## orthorhombic Al₂AsGaP₂ (Imm2), (0 1 0)-oriented surface, 17.6 Å thick film
DFT-PBE results
EA: 4.30 eV

## tetragonal Cl₃HK₂Na₂ (I4/mmm)
DFT-PBEsol results
theoretical density: 1.919 g/cm³
average nearest-neighbour interatomic distance: 2.767 Å
lattice constant a: 5.951 Å
length of lattice vector c: 11.31 Å
average distance d_avg from Cl to the 6 nearest atoms: 2.953 Å
average distance d_avg from H to the 6 nearest atoms: 2.855 Å

## GaAl4As5 (R3m)
DFT (LDA) results
calculated maximum bandgap in the neighbourhood of the Fermi energy: 1.227 eV
calculated ε(lowest unoccupied) − ε(highest occupied): 1.227 eV

## monoclinic AlAs₃GaIn (Cm), (0 1 0)-oriented surface, 4.1 Å thick film
revPBE results
remark: doubtful: it includes the strain energy of another functional's geometry
E_surf: 0.38 J/m2

## hexagonal FeNi (P6̄m2), (112̄0)-oriented surface, 6.2 Å thick film
DFT-PBE results
remark: doubtful
electron spin polarization in an energy window around EF: -67.69 %

## rhombohedral Bi₆Pd₄PtRu (R3̄)
PET-OMat-S (machine-learned potential) results
formation enthalpy: -0.16 eV/atom

## Rb2NiTe2 (Immm)
DFT-PBE results
lattice constant a: 3.910 Å
lattice constant b: 8.181 Å
length of lattice vector c: 10.91 Å
theoretical density: 4.614 g/cm³
average nearest-neighbour interatomic distance: 3.014 Å
shortest nearest-neighbor distance: 2.563 Å

## trigonal C₂HfSi (P3m1)
DFT-PBEsol results
θD^el: 414.3 K

## marcasite iron ditelluride (Pnnm), (0 1 0)-oriented surface, 15.4 Å thick film
DFT-PBEsol results
remark: doubtful
E_surf: 1.09 J/m2

## PdNi (R-3m), Al substituting for Ni, 12.5% Al
DFT (LDA) results
density of states N(E) averaged over approximately EF ± 0.4 eV: 1.318 states/eV per atom
electron spin polarization in an energy window around EF: -43.36 %
total spin magnetic moment of the cell: 5.295 Bohr magnetons
highest spin moment of any atom: 0.685 Bohr magnetons

## rhombohedral tetraindium tritelluride (R3̄m), (101̄1)-oriented surface, 7.4 Å thick film
DFT-PBEsol results
E_surf: 0.38 J/m2

## monoclinic ordered Hf₀.₅Zr₀.₅O₂ (P2₁/c), (0 0 1)-oriented surface, 10.7 Å thick film
DFT-PBEsol results
average nearest-neighbour interatomic distance: 2.010 Å
z_max − z_min of the slab's atomic positions: 9.572 Å
shortest nearest-neighbor distance: 1.952 Å

## trigonal As₃Bi₂Ca₃PZn₆ (P31m)
DFT-PBE results
theoretical density: 5.646 g/cm³
average nearest-neighbour interatomic distance: 2.648 Å
lattice constant a: 7.477 Å
length of lattice vector c: 7.206 Å
average distance d_avg from Bi to the 4 nearest atoms: 2.781 Å
average distance d_avg from P to the 4 nearest atoms: 2.465 Å

## rutile-type CaBr2 (P42/mnm), (001) surface, 11.0 Å film
DFT-PBEsol results
E_surf: 0.42 J/m2

## Na2TaNbO6 (P4/mmm)
HSE06@PBE results
calculated energy band gap: 3.55 eV

## monoclinic ordered GaTe₀.₂₅Se₀.₇₅ (Cm)
r2SCAN+D3(BJ) results
electron band mass: 0.17 m_e

## monoclinic ordered W₀.₆Mo₀.₄ (C2/m)
DFT-PBEsol results
density of states N(E) averaged over approximately EF ± 0.2 eV: 0.540 states/eV per atom

## orthorhombic ordered Sn₀.₇₅Ge₀.₂₅O₂ (Cmmm), v_Sn⁰ center (site 2 of 2), 24-atom supercell, referenced to the pure elements
DFT-PBE results
ΔEf: 10.91 eV

## Na2S (Pnma), (001) surface, 12.5 Å film
DFT-PBEsol results
E_surf: 0.41 J/m2

## wurtzite aluminum phosphide (P6₃mc), (101̄0)-oriented surface, 10.0 Å thick film
DFT-HSE06 results
E_vac − E_VBM: 6.18 eV

## Co3Zn2O8 (P63mc), neutral Co vacancy, 26-atom cell
DFT-r2SCAN results
mean outward relaxation of the nearest neighbours around the defect: 0.164 Å
largest displacement magnitude among host-lattice atoms: 0.278 Å

## rhombohedral indium monoselenide (R3m), sheet, 1-layer
GLLB-SC results
calculated minimum vertical band gap: 2.921 eV
experimental value: bulk InSe (rhombohedral, R3m): smallest direct gap = 1.35 eV

## CrNiTe2 (Imm2)
DFT-PBE results
formation enthalpy: -0.08 eV/atom

## SeS2 (C2)
PBE+D4 results
atomic volume: 23.1 Å³ per atom

## rhombohedral AlCdInO₄ (R3m)
MACE-MPA-0+D3(BJ) (machine-learned potential) results
atomic volume: 12.4 Å³ per atom

## hexagonal C₂MoSi (P6₃mc), (101̄0)-oriented surface, 5.4 Å thick film
DFT-PBEsol results
calculated energy band gap: 0.00 eV

## D03 Fe₃Ga, (1 1 0)-oriented surface, 8.0 Å thick film
PW91 results
net spin moment: 1.63 μB per atom

## orthorhombic NiPdSi₂ (Pmn2₁), (0 1 0)-oriented surface, 10.7 Å thick film
DFT-PBEsol results
density of states N(E) averaged over approximately EF ± 0.2 eV: 0.336 states/eV per atom

## rhombohedral antimony selenide, sheet, 2L
PBE+D3(BJ) results
calculated minimum vertical band gap: 0.340 eV
experimental value: bulk Sb2Se3 (orthorhombic, Pnma): smallest direct gap = 1.17 eV (298 K)

## hexagonal ordered Zr₀.₅Ti₀.₅N (P6̄m2), (112̄0)-oriented surface, 7.7 Å thick film
DFT-PBE results
calculated energy band gap: 0.00 eV

## tetragonal In₃Mg (I4/mmm), (1 0 0)-oriented surface, 6.9 Å thick film
DFT-r2SCAN results
work function φ: 4.11 eV

## rutile-type tungsten dioxide, (1 0 0)-oriented surface, 12.5 Å thick film
WC results
density of states N(E) averaged over approximately EF ± 0.2 eV: 0.283 states/eV per atom